Simulation summary

Q: What does r2SCAN+rVV10 shifted to the HSE06 gap give for yellow-phase RbSnI3 [Pnma]?
A: The long-wavelength refractive index is 2.31, the high-frequency dielectric constant is 5.33, the 589 nm refractive index is 2.51, the long-wavelength birefringence is 0.082, the optical birefringence at 589 nm is 0.098 and the direct absorption onset at α = 1 μm⁻¹ is 2.71 eV.

Q: What does r2SCAN+rVV10 shifted to the HSE06 gap give for O8PuSrTe2 [C2/m]?
A: The long-wavelength refractive index is 2.00, the high-frequency dielectric constant is 4.00, the 589 nm refractive index is 2.06, the long-wavelength birefringence is 0.199, the optical birefringence at 589 nm is 0.199 and the Abbe number is 20.

Task: estimate the r2SCAN+rVV10 shifted to the HSE06 gap result for C6N4O [P2_1/c].
Answer: long-wavelength refractive index 1.70, high-frequency dielectric constant 2.88, 589 nm refractive index 1.73, long-wavelength birefringence 0.116, optical birefringence at 589 nm 0.124 and Abbe number 36

Q: What does r2SCAN shifted to the HSE06 gap give for Al2S3 [R-3c]?
A: The long-wavelength refractive index is 2.52, the high-frequency dielectric constant is 6.36, the 589 nm refractive index is 2.63, the long-wavelength birefringence is 0.027, the optical birefringence at 589 nm is 0.036 and the Abbe number is 20.

Q: What does r2SCAN+rVV10 shifted to the HSE06 gap give for C12H14CuN4O5 [C2]?
A: The long-wavelength refractive index is 1.74, the high-frequency dielectric constant is 3.03, the 589 nm refractive index is 1.78, the long-wavelength birefringence is 0.242, the optical birefringence at 589 nm is 0.260 and the Abbe number is 25.

Task: estimate the r2SCAN shifted to the HSE06 gap result for Cr5Al intermetallic [Cmmm].
Answer: long-wavelength refractive index 5.98, high-frequency dielectric constant 35.8, 589 nm refractive index 3.76, long-wavelength birefringence 0.612, optical birefringence at 589 nm 0.316 and direct absorption onset at α = 1 μm⁻¹ 0.41 eV

Task: estimate the r2SCAN+U shifted to the HSE06 gap result for CFKMnO3 [P-6c2].
Answer: long-wavelength refractive index 1.57, high-frequency dielectric constant 2.45, 589 nm refractive index 1.58, long-wavelength birefringence 0.113, optical birefringence at 589 nm 0.119 and Abbe number 61

Task: estimate the r2SCAN shifted to the HSE06 gap result for Sr3MoN4 (strontium molybdenum nitride) [Pbca].
Answer: long-wavelength refractive index 2.29, high-frequency dielectric constant 5.25, 589 nm refractive index 2.42, long-wavelength birefringence 0.050, optical birefringence at 589 nm 0.059 and Abbe number 13

Q: What does r2SCAN+U shifted to the HSE06 gap give for Sr2CrWO6 (strontium chromium tungsten oxide) [P2_1/c]?
A: The long-wavelength refractive index is 2.48, the high-frequency dielectric constant is 6.17, the 589 nm refractive index is 2.00, the long-wavelength birefringence is 0.142, the optical birefringence at 589 nm is 0.306 and the direct absorption onset at α = 1 μm⁻¹ is 1.39 eV.

Q: What does r2SCAN+rVV10 shifted to the HSE06 gap give for In2SeTe3Zn [P1]?
A: The long-wavelength refractive index is 2.87, the high-frequency dielectric constant is 8.25, the 589 nm refractive index is 3.37, the long-wavelength birefringence is 0.108, the optical birefringence at 589 nm is 0.178 and the direct absorption onset at α = 1 μm⁻¹ is 1.72 eV.

Q: What does r2SCAN+rVV10 shifted to the HSE06 gap give for C2H10Cl2N2Pt [P4/mnc]?
A: The long-wavelength refractive index is 1.84, the high-frequency dielectric constant is 3.38, the 589 nm refractive index is 1.89, the long-wavelength birefringence is 0.041, the optical birefringence at 589 nm is 0.068 and the direct absorption onset at α = 1 μm⁻¹ is 4.06 eV.

Q: What does r2SCAN+rVV10 shifted to the HSE06 gap give for Br2I2K2Pd [Pmm2]?
A: The long-wavelength refractive index is 1.94, the high-frequency dielectric constant is 3.77, the 589 nm refractive index is 2.07, the long-wavelength birefringence is 0.348, the optical birefringence at 589 nm is 0.490 and the direct absorption onset at α = 1 μm⁻¹ is 2.69 eV.

Task: estimate the r2SCAN+U+rVV10 shifted to the HSE06 gap result for TaVBr6 (tantalum vanadium bromide) [P-31m].
Answer: long-wavelength refractive index 2.18, high-frequency dielectric constant 4.77, 589 nm refractive index 2.34, long-wavelength birefringence 0.287, optical birefringence at 589 nm 0.500 and direct absorption onset at α = 1 μm⁻¹ 2.34 eV

Task: estimate the r2SCAN shifted to the HSE06 gap result for SrLa2O4 (strontium lanthanum oxide) [Pnma].
Answer: long-wavelength refractive index 1.98, high-frequency dielectric constant 3.94, 589 nm refractive index 2.02, long-wavelength birefringence 0.028, optical birefringence at 589 nm 0.030 and Abbe number 36

Task: estimate the r2SCAN+U+rVV10 shifted to the HSE06 gap result for VI2 [R-3m].
Answer: long-wavelength refractive index 2.14, high-frequency dielectric constant 4.59, 589 nm refractive index 2.22, long-wavelength birefringence 0.078, optical birefringence at 589 nm 0.093 and Abbe number 21

Q: What does r2SCAN shifted to the HSE06 gap give for CaH4O8P2 [P-1]?
A: The long-wavelength refractive index is 1.55, the high-frequency dielectric constant is 2.40, the 589 nm refractive index is 1.56, the long-wavelength birefringence is 0.035, the optical birefringence at 589 nm is 0.035 and the Abbe number is 81.
Experiment gives it a refractive index of 1.601 (triclinic, at 589 nm, greatest principal value).

Task: estimate the r2SCAN shifted to the HSE06 gap + SOC result for Pb2LuAl3O8 (lead lutetium aluminum oxide) [Pn-3m].
Answer: long-wavelength refractive index 1.93, high-frequency dielectric constant 3.73, 589 nm refractive index 1.98, Abbe number 24, direct absorption onset at α = 1 μm⁻¹ 4.09 eV and theoretical absorption onset energy minus bandgap 0.54 eV

Q: What does r2SCAN+rVV10 shifted to the HSE06 gap give for C4H6N10 [P2_1/c]?
A: The long-wavelength refractive index is 2.09, the high-frequency dielectric constant is 4.38, the 589 nm refractive index is 2.63, the long-wavelength birefringence is 0.801, the optical birefringence at 589 nm is 1.467 and the direct absorption onset at α = 1 μm⁻¹ is 2.31 eV.

Q: What does r2SCAN+U shifted to the HSE06 gap give for CoPO4·H2O [C2/c]?
A: The long-wavelength refractive index is 1.92, the high-frequency dielectric constant is 3.69, the 589 nm refractive index is 2.09, the long-wavelength birefringence is 0.482, the optical birefringence at 589 nm is 0.717 and the Abbe number is 4.7.

Task: estimate the r2SCAN+rVV10 shifted to the HSE06 gap result for I3Si [R-3].
Answer: long-wavelength refractive index 2.09, high-frequency dielectric constant 4.38, 589 nm refractive index 2.18, long-wavelength birefringence 0.193, optical birefringence at 589 nm 0.215 and Abbe number 17

Q: What does r2SCAN+rVV10 shifted to the HSE06 gap give for C10H18CuN6S2 [P-1]?
A: The long-wavelength refractive index is 1.97, the high-frequency dielectric constant is 3.89, the 589 nm refractive index is 2.18, the long-wavelength birefringence is 0.623, the optical birefringence at 589 nm is 0.995 and the direct absorption onset at α = 1 μm⁻¹ is 2.31 eV.

Q: What does r2SCAN+rVV10 shifted to the HSE06 gap give for BPSe4 [P222]?
A: The long-wavelength refractive index is 2.56, the high-frequency dielectric constant is 6.53, the 589 nm refractive index is 2.80, the long-wavelength birefringence is 0.157, the optical birefringence at 589 nm is 0.125 and the direct absorption onset at α = 1 μm⁻¹ is 2.47 eV.

Task: estimate the r2SCAN shifted to the HSE06 gap result for Rb2KTmF6 [C2/m].
Answer: long-wavelength refractive index 1.42, high-frequency dielectric constant 2.01, 589 nm refractive index 1.42, long-wavelength birefringence 0.003, optical birefringence at 589 nm 0.003 and Abbe number 100

Q: What does r2SCAN+U shifted to the HSE06 gap give for MnIn2F8 [C2/m]?
A: The long-wavelength refractive index is 1.52, the high-frequency dielectric constant is 2.31, the 589 nm refractive index is 1.54, the long-wavelength birefringence is 0.038, the optical birefringence at 589 nm is 0.043 and the Abbe number is 49.

Task: estimate the r2SCAN+rVV10 shifted to the HSE06 gap result for CsTlCl2 [R-3m].
Answer: long-wavelength refractive index 1.79, high-frequency dielectric constant 3.22, 589 nm refractive index 1.84, long-wavelength birefringence 0.014, optical birefringence at 589 nm 0.016 and Abbe number 27

Task: estimate the r2SCAN shifted to the HSE06 gap result for Nd3UO6Cl3 [P63/m].
Answer: long-wavelength refractive index 2.11, high-frequency dielectric constant 4.44, 589 nm refractive index 2.17, long-wavelength birefringence 0.039, optical birefringence at 589 nm 0.045 and Abbe number 24

Task: estimate the r2SCAN+rVV10 shifted to the HSE06 gap result for C9H9F3N2O3S [P2_1].
Answer: long-wavelength refractive index 1.68, high-frequency dielectric constant 2.83, 589 nm refractive index 1.71, long-wavelength birefringence 0.196, optical birefringence at 589 nm 0.223 and Abbe number 29

Task: estimate the r2SCAN+rVV10 shifted to the HSE06 gap result for NaLaIn2Cl6 (sodium lanthanum indium chloride) [R3].
Answer: long-wavelength refractive index 1.89, high-frequency dielectric constant 3.57, 589 nm refractive index 1.95, long-wavelength birefringence 0.011, optical birefringence at 589 nm 0.009 and Abbe number 20

Task: estimate the r2SCAN shifted to the HSE06 gap result for CsAgC2 [P42/mmc].
Answer: long-wavelength refractive index 1.80, high-frequency dielectric constant 3.25, 589 nm refractive index 1.87, long-wavelength birefringence 0.181, optical birefringence at 589 nm 0.218 and Abbe number 15

Task: estimate the r2SCAN+rVV10 shifted to the HSE06 gap result for CdCl2I2Rb2 [Ama2].
Answer: long-wavelength refractive index 1.77, high-frequency dielectric constant 3.14, 589 nm refractive index 1.81, long-wavelength birefringence 0.071, optical birefringence at 589 nm 0.085 and Abbe number 27

Q: What does r2SCAN shifted to the HSE06 gap give for Ba4LaRu3O12 (barium lanthanum ruthenium oxide) [C2/m]?
A: The long-wavelength refractive index is 2.47, the high-frequency dielectric constant is 6.10, the 589 nm refractive index is 2.78, the long-wavelength birefringence is 0.571, the optical birefringence at 589 nm is 1.120 and the direct absorption onset at α = 1 μm⁻¹ is 1.65 eV.

Q: What does r2SCAN shifted to the HSE06 gap give for SnO2 (tin oxide) [I4/m]?
A: The long-wavelength refractive index is 1.80, the high-frequency dielectric constant is 3.23, the 589 nm refractive index is 1.83, the long-wavelength birefringence is 0.074, the optical birefringence at 589 nm is 0.074 and the Abbe number is 34.
In experiments on SnO2 (P42/mnm), the refractive index is 2 (at 589 nm). In experiments on SnO2 (cassiterite, P42/mnm), the size of the birefringence is 0.0973 (at 578 nm, 289 K). In experiments on SnO2 (rutile, P42/mnm), the electronic permittivity is 4 (directional average).